DFT results

[DFT-r2SCAN] Sb6STe8, 2D slab: lattice parameter along the a axis = 7.359 angstrom, b-axis lattice constant = 12.75 angstrom, geometric thickness (center to center of the outermost atoms) = 7.443 angstrom
[PET-OMAD-S (machine-learned potential)] Cs2Mg2KTlTe4 [Cm] (remark: doubtful: the cell and its end members may not have kept one structure): ΔE_mix vs. C2/m CsMgTlTe2 and C2/m CsMgKTe2 = 6.334 meV per atom
[MACE-MPA-0 (machine-learned potential)] CaIrO3 [R-3, rhombohedral], (0001)-oriented surface, d_slab = 4.8 Å: surface energy γ = 0.68 J m-2
[DFT-HSE06] SnNb2O6 [C2/c, monoclinic], (001)-oriented surface, d_slab = 5.6 Å (remark: doubtful: the cells may differ in a second way, such as a distortion that only some of them made, so their differences needn't come from the stated change): calculated smallest valence-to-conduction band gap at the same k-point = 4.245 eV
[DD-RSH-CAM] BaAgBiTe3 [P21/m], Se substituting for Te (6-fold site), 16.7% Se: calculated width of the largest electronic gap close to EF = 1.664 eV, calculated energy gap between occupied and unoccupied states = 1.664 eV
[DFT-PBEsol] Hf8C5N3 [R-3m, rhombohedral], neutral V_N center, supercell size: 32 atoms, reference: pure elements: E_form = 3.60 eV
[DFT-r2SCAN] NiCuSb2 [P-3m1, trigonal]: density of electronic states g(E) within roughly 0.2 eV on either side of the Fermi level = 0.357 states/eV per atom, ⟨vF⟩ = 7.717 10⁵ m/s
[DFT-PBEsol] Ti4C3Bi [R-3m, rhombohedral], (11-20)-oriented surface, d_slab = 6.3 Å: vacuum work function = 3.72 eV
[DFT-r2SCAN] WMo2Ge6 [Fmmm], (010) surface, 8.2 Å film: vacuum work function = 4.52 eV
[DFT-HSE06] HfIn2 [I4_1/amd, tetragonal]: density of electronic states g(E) within roughly 0.4 eV on either side of the Fermi level = 0.311 states/eV per atom
[HSE12] Fe6BSi2 [P31m, trigonal], neutral B_Si center, 27-atom host supercell: density of electronic states g(E) within roughly 0.4 eV on either side of the Fermi level = 0.217 states/eV per atom, spin polarization near the Fermi level = -24.47 %, total spin moment per cell = 44.35 μB, highest spin magnetic moment among all atomic sites = 2.841 μB
[r2SCAN+rVV10] MnPt2Se6 [C2/m, monoclinic], 2D slab, layer number N = 1: calculated Eg = 0.79 eV